Calculated properties

Task: estimate the r2SCAN result for Zr₅Al (Cmmm, No. 65).
Answer: E_form -0.18 eV atom⁻¹

Task: estimate the SevenNet-0 (machine-learned potential) result for ScZn₂BiO₆ (R3, No. 146).
Answer: E_form -1.73 eV atom⁻¹